Calculated properties

We ran rev-vdW-DF2 on the (100) face of orthorhombic TiGaSb in Fdd2, no. 43 (t_film = 6.6 Å) and found that its DOS near EF (about ±0.2 eV) is 0.897 states/eV per atom.
We ran GGA-PBEsol on the (010) face of B33 ZrNi in Cmcm, no. 63 (t_film = 9.9 Å) and found that its average nearest-neighbour interatomic distance is 2.602 Å, its film thickness (nucleus to nucleus) is 7.556 Å and its shortest interatomic distance d_min is 2.561 Å.
When MnP-type PdGe in Pnma, no. 62 is calculated with r²SCAN, the DOS near EF (about ±0.4 eV) is 0.259 states/eV per atom.
We ran GGA-PBEsol on trigonal Nb2CN in P3m1, no. 156 and found that its unit-cell edge length a is 3.266 Å and its lattice constant c is 5.777 Å.
When a 2D form of tetragonal PbZnO2 in P4mm, no. 99 (1-layer) is calculated with rVV10, the cleavage energy Ecl is 0.43 J/m2.
As measured, MgO (Fm-3m) has a mean surface energy of 1 J/m² (298 K). We ran GGA-PBE on the (110) face of cubic MgO in Fm-3m, no. 225 (t_film = 13.5 Å) and found that its surface energy per unit area is 2.14 J/m2.
We ran r²SCAN on the (110) face of orthorhombic IrSn4 in Ccce, no. 68 (t_film = 8.5 Å) (remark: doubtful) and found that its DOS near EF (about ±0.2 eV) is 0.435 states/eV per atom.
When cubic NiPdCo4S8 in F-43m, no. 216 is calculated with r²SCAN, the DOS near EF (about ±0.4 eV) is 0.527 states/eV per atom and the ΔH_mix relative to NiCo2S4 (I41/amd) and PdCo2S4 (I41/amd) is 7.787 meV/atom.
We ran r2SCAN+D3(BJ) on the (001) face of monoclinic GeO2 in C2/m, no. 12 (t_film = 19.2 Å) and found that its ionization potential (IP) is 7.80 eV.
We ran GGA-PBE on the (100) face of FeB-type TiSi (t_film = 9.8 Å) and found that its average nearest-neighbour interatomic distance is 2.463 Å, its film thickness (nucleus to nucleus) is 8.150 Å and its shortest interatomic distance d_min is 2.385 Å.
When the (110) face of tetragonal ordered Sc0.8In0.2N in I4/mmm, no. 139 (t_film = 4.5 Å) is calculated with r²SCAN, the surface energy per unit area is 1.23 J/m2.
We ran WC on a (11-20) thin film of KBiS2 (thickness of about 10 Å, with substitution of the outermost K by Ag) and found that its EA is 4.53 eV.